First-principles data

- TiV2C2 (Immm): r2SCAN+rVV10 density of states within about 0.2 eV of the Fermi energy 0.379 states/eV per atom
- C4Cl4S3 (P-1), at 2 GPa: rVV10 average electron effective mass 1.50 m₀
- FeCoSe3 (Cmc21): HSE06 hybrid DFT computed E_g 0.00 eV
- SrIrRhO6 (P312): HSE06 hybrid DFT net magnetic moment μ 0.22 μB/atom
- AgGa2PSe2 (I-4m2): r2SCAN meta-GGA a-axis lattice constant 3.911 angstrom, c-axis length 18.25 angstrom, density 5.191 g/cm^3, mean NN distance 2.436 angstrom
- Xe (Im-3m), +1.2% shear strain between [001] and [110]: MGGAC average electron effective mass 0.48 m₀
- Mn5Ni (Amm2): MEAM (force field) cell volume per atom 12.2 A^3/atom
- Au6Cd (R-3): OFR2 density of states within about 0.2 eV of the Fermi energy 0.267 states/eV per atom
- Co4Cu (R-3m): EAM (force field) (remark: without LO-TO splitting) highest optical phonon frequency at Γ 299 cm^-1
- CCl2F2 (Fdd2), at 4 GPa: HSE06+BSE (remark: doubtful: the result may have an error that comes from the set-up or the analysis) lowest dipole-allowed exciton energy 5.301 eV
- UIr3B2 (P6/mmm), +1.5% uniaxial strain along [0001], other dimensions held: PBEsol+SOC density of states within about 0.2 eV of the Fermi energy 1.008 states/eV per atom, maximum atom-resolved spin moment 1.568 Bohr magnetons, largest absolute orbital contribution to an atom's magnetic moment 1.596 Bohr magnetons
- RbPbBi (P63mc): r2SCAN meta-GGA elastic tensor component C33 26.48 GPa, elastic tensor component C44 12.11 GPa, ν_VRH 0.268, aggregate compressional wave velocity V_P 2.249 km/s, transverse acoustic velocity v_T in polycrystalline form 1.267 km/s, θ_D^el 120.1 K
- MgSc2HfN4 (P2/m): sX-LDA computed E_g 0.40 eV
- NbS2H (R3m): optB88-vdW average electron effective mass 0.72 m₀
- Ni4Al5 (P-1): r2SCAN meta-GGA density 5.534 g/cm^3, mean NN distance 2.409 angstrom, a-axis lattice constant 4.123 angstrom, cell length b 4.630 angstrom, c-axis length 6.347 angstrom, average distance from the Ni site to its 12 nearest neighbors 2.616 angstrom
- Ge2TeS3 (C2), +1% uniaxial strain along [010], other dimensions held: HSE06 hybrid DFT computed E_g 2.65 eV